Computed values

| Crystal | Symmetry | Theory | Result |
|---|---|---|---|
| cubic Y-Zr-Fe compound YZrFe4 | #216 | PBEsol+DMFT at 600 K with a fixed double counting, paramagnetic | PM-state E_gap (DMFT) 0.0 eV; mass enhancement m*/m from DFT+DMFT 2.63; Sommerfeld coefficient γ per formula unit from DMFT 63.3 mJ/(mol K²); max. local √⟨m_z²⟩ (DMFT) 2.15 μ_B; DMFT long-time local moment along one axis in the paramagnetic state, maximum over sites 1.22 μ_B |
| orthorhombic Mn-Ga compound Mn5Ga | #65 | r²SCAN | D_calc 6.49 g/cm3; E_hull (compound itself excluded from the hull) 10 meV/atom; atomisation energy per atom 3.26 eV per atom; total DOS at the Fermi energy 0.51 per eV per atom |